Simulation summary

crystal, symmetry, case, method, result
PbIn2O5, Cmcm, -, r²SCAN+rVV10, E_f -1.5 eV atom⁻¹
Pd5TlSe, P4/mmm, -, r2SCAN, E_f -0.3 eV atom⁻¹
RuY2, I4/mcm, (3 1 0) facet, r2SCAN, surface energy per unit area 1.1 J/m²
Mn2O5Sr2, Pbam, -, r²SCAN+U, bulk modulus B 121 GPa
kesterite Ag2Se4SiZn, -, -, r2SCAN, r2SCAN high-frequency relative permittivity 7.04
CaMo2O4, Fd-3m, -, r²SCAN+DMFT at 600 K, DMFT fractional weight of one magnetic ion species in the states at the poorer gap edge 85 %
NaPb2Pt, Cmcm, -, r2SCAN, E_f -0.3 eV atom⁻¹
double perovskite MoNiO6Sr2, I4/m, -, r²SCAN+U, magnetic moment 0.0 Bohr magnetons per atom
Cr2MnO8, P-3, -, r²SCAN+rVV10, crystal density 3.37 g/cm³; energy relative to competing phases 46 meV atom⁻¹; cohesive energy (E_coh) 4.83 eV atom⁻¹
C2SiTi3 MAX phase, -, (10-12) facet, r2SCAN, surface energy per unit area 2.4 J/m²
C2GaNb4, Cmcm, -, r2SCAN, shear modulus 108 GPa; Young's modulus (Y) 279 GPa
SrMnSeO6, P312, -, r²SCAN+U, E_f -1.8 eV atom⁻¹